Task: estimate the rev-vdW-DF2 result for Y2ScAlGa4N8 in C2/m (remark: doubtful: it includes the strain energy of another functional's geometry).
Answer: enthalpy of mixing ΔH_mix from the R-3m end members YScGa2N4 and YAlGa2N4 -0.825 meV atom⁻¹